Computed values

cubic HfFeCo4 (#216); DFT (r2SCAN); calculated bandgap 0.00 eV